Q: What does rev-vdW-DF2 give for AlH2(hfac) on Ru(0001) (hfac: hexafluoroacetylacetonate) (remark: this method missed its lab check; some starts fell apart, so it may be short-lived)?
A: The E_ad (negative = bound) is -3.79 eV and the reaction energy of formation from solid aluminum and the gases H2O, CH4, HF and H2 is 5.00 eV.